Simulation summary

At the HSE06 on r2SCAN geometries level, an O atom (bonded to 2 Ga and 2 Zn; to 2 Ga and 1 Zn without the defect; 3.88 Å from the defect) at interstitial H (charge -1; as a hydroxyl; nearest metals Zn at 2.4 Å, Zn at 2.4 Å, Zn at 2.4 Å, Ga at 2.6 Å and In at 2.7 Å) in amorphous 1:3:2 indium-gallium-zinc oxide (remark: such values missed their lab check; a learned potential made the glass; metals trap two of the electrons, and in HSE06 such forms are almost never as stable as charge +1; includes a lasting rearrangement of the glass) shows a ¹⁷O QCC (C_Q) of -2.72 MHz.
At the RPBE//rev-vdW-DF2 level, atomic Cl adsorbed on Ni/Si-terminated NiSi(111) precovered with 1.9 (EtCp) per nm² (slab area 1.54 × 10⁻¹⁴ cm² per cell) (remark: the same calculation in rev-vdW-DF2 missed its lab check on clean surfaces) shows a surface binding energy of the adsorbate, Eb (negative if bound) of -3.55 eV.
At the HSE06 level, Y_Zr–Y_Zr in O4 Si1 Zr1 (space group I4₁/amd) (charge -1, spin 1/2, about Cs symmetry, nucleus: Si with 4 O at 1.58 to 1.68 Å, 1.68 Å from the atom with the most spin) shows an integrated spin magnetization in the atom's Voronoi volume of -0.013 electrons, a PAW-sphere s spin population of the atom of -0.004 electrons, a l = 1 component of the spin population in the atom's PAW sphere of -0.011 electrons and an atomic d spin population ρd (PAW sphere) of -0.002 electrons.
According to r2SCAN+rVV10, Ti in place of Ga at the 180° domain wall on (21-30) in wurtzite GaN (an IDB* with a kink every 2½ cells, whose step moves those kinks, charge +1, one defect per 87 Å² of wall) (remark: not checked against measurements; uncorrected for its images' field, which can attract the wall) has an E_bind (defect–wall, positive when attractive) of 0.187 eV and a magnitude of the energy change of the defect from one domain to the other of 0.000 eV.
According to r2SCAN-D4//ωB97X-D3(BJ), the gas-phase dissociative electron attachment e⁻ + P(NEt2)2(OH) → P(NEt2)2 + OH⁻ (remark: not checked against measurements) has a 0 K thermochemical threshold energy of 2.31 eV.
At the GGA-PBEsol level, the band of the torsion of OH bonded to Si (mixed with the bend of OH bonded to Hf and Si; one mode per cell) at the reacting site after the step O-H* + HfCl4 → O-HfCl3* + HCl on 4H-SiC(0001), with one OH on each top Si atom (1.0 nm² cell) (remark: not checked against measurements; an idealized termination; the product may have lower forms; rough, from few k-points) shows a sum of the two in-plane components of the infrared intensity per cell of 57 km/mol.
At the r2SCAN ΔSCF on HSE06 geometries level, an O atom (bonded to 3 Hf at 2.02 to 2.15 Å; 0.5 Å from the defect's centre; 2.3 Å into the amorphous HfO2 from the interface) at an O vacancy (charge +2; 1.9 Å into the amorphous HfO2 from the interface) in a stack of all-amorphous HfO₂-on-InGaZnO₄ stack (remark: atoms' shifts narrowly missed their lab check; one small model of the interface; includes a wider rearrangement of the stack; atoms move off their sites; the defect has rebonded away from its first site) shows an O 1s XPS peak shift toward higher binding energy from the average position inside the amorphous HfO₂ before the defect is introduced of 0.46 eV.
According to rev-vdW-DF2, gaseous C12H24B2O4 (SMILES CC1(C)OB(B2OC(C)(C)C(C)(C)O2)OC1(C)C) (from the crystal with space group P21/c, 2 formula units per primitive cell, an ordered model of a disordered crystal) has an electric dipole moment of 0.00 D, an average length of the B–O bonds of 1.381 angstrom and a mean B-B bond length of 1.700 Å.
According to binary-encounter-Bethe (BEB) theory on G0W0 levels//ωB97X-D3(BJ), gaseous Mg(NHMe)(NEtMe) (name: (ethylmethylamido)(methylamido)magnesium) (remark: not checked against measurements) has a total EI cross section (50 eV) of 20.0 Å², a total EI cross section (70 eV) of 20.8 Å², a total EI cross section (100 eV) of 20.0 Å², a total EI cross section (200 eV) of 15.6 Å², a total EI cross section (500 eV) of 9.01 Å² and a total EI cross section (1000 eV) of 5.43 Å².
At the transition-state theory on rev-vdW-DF2//r2SCAN+rVV10 level, the reaction O-H* + O-AlBr2* → (O)2AlBr* + HBr (later ligand exchange; following O-H* + AlBr3 → O-AlBr2* + HBr; the grafted Al is bonded to one O and two OH of the surface) on hydroxylated α-Al2O3(0001), with 15.3 bridging OH per nm² (1.37 nm² cell) (remark: r2SCAN+rVV10 missed its lab check on barriers; the products lie above the transition state) shows a common logarithm of the reaction rate constant over the barrier (s⁻¹) at T = 100 °C of 8.9, a common logarithm of the reaction rate constant over the barrier (s⁻¹) at T = 200 °C of 9.7, a common logarithm of the reaction rate constant over the barrier (s⁻¹) at T = 300 °C of 10.2 and a common logarithm of the reaction rate constant over the barrier (s⁻¹) at T = 400 °C of 10.6.
At the RPBE level, Re_Ta–V_Ta in WC-type TaN (in the lowest-energy configuration along its migration path) (remark: not checked against measurements) shows an on-site magnetic moment of the solute of 0.0 μB and a difference in total spin moment between the defective and perfect supercells, M(defect) − M(perfect) of 0.0 μB.
According to r²SCAN, an O atom (bonded to 2 Ga and 2 Zn; to 2 Ga and 1 Zn without the defect; 3.83 Å from the defect) at an O vacancy with one H 2.2 Å away (charge -1; as H on metal; the missing O was bonded to 2 Ga and 1 Zn; the metals nearest to the vacant site are Ga at 1.6 Å, Zn at 1.7 Å, Ga at 2.7 Å, Zn at 3.1 Å and Zn at 3.2 Å) in amorphous 1:1:2 indium-gallium-zinc oxide (remark: such values missed their lab check; a learned potential made the glass; metals trap two of the electrons, and in HSE06 such forms are almost never as stable as charge +1; includes a lasting rearrangement of the glass) has a ¹⁷O QCC (C_Q) of -2.79 MHz and an asymmetry ηQ of the quadrupole coupling tensor of 0.65.
At the TASK level, interstitial O near the interface of SiO2 on 4H-SiC(1-100) (5.5 Å into the 4H-SiC from interface 2, bonded to 1 C + 1 Si at charge 0, bonded to 4 Si at charge -2) (remark: one site in one model; its depth differs with its charge; the same calculation in HSE06 missed its lab check) shows an E(0/-2) − EV in terms of the 4H-SiC valence band edge of 2.10 eV.
According to r2SCAN molecular dynamics, the recoil ejection of AlF from the surface of F-modified Al(100) (3.1 F nm⁻² added to the bare surface) (collective kick of the AlF unit (shared ligands in) along the surface normal, outward, 7 Al–Al and 1 F–Al bonds to the surface, Al at −3.82 Å relative to the highest atom, 1.27 nm² cell, 0 K, one 5.907 eV trajectory, departing species = kicked atoms with ligands that went along, minus any shed) has a kinetic energy of the departing fragment along the surface normal at t = 155.12 fs of 0.33 eV, a kinetic energy of the departing fragment along the surface normal at t = 194.35 fs of 0.48 eV, a kinetic energy of the departing fragment along the surface normal at t = 249.92 fs of 0.09 eV, a kinetic energy of the departing fragment along the surface normal at t = 312 fs of 0.44 eV and a kinetic energy of the departing fragment along the surface normal at t = 347.32 fs of 0.18 eV.
At the r2SCAN+rVV10 level, one HCl molecule in amorphous-phase GeS₂ (energetically preferred site in one glass model, centered 3.38 Å from the nearest atom of the unperturbed network, closest approach H–S at 2.23 Å) (remark: not checked against measurements; a learned potential made the glass; for the intact gas, which may also react with the glass) shows a gas insertion energy E_ins (w.r.t. the free gas, negative for binding) of -0.45 eV and a ZPE correction to E_sol of 0.04 eV.
According to GGA-PBEsol, an isolated Ti adatom on Pd(111) (remark: the same calculation in r2SCAN+rVV10 missed its lab check on metal adatoms) has an E_ads (vs. isolated atom, negative = bound) of -6.948 eV.